Crystal  Symmetry  Case  Functional  Surface energy γ [J/m²]
La2TiO5  Pnma  (001) surface, ending in O over La  r2SCAN meta-GGA  1.2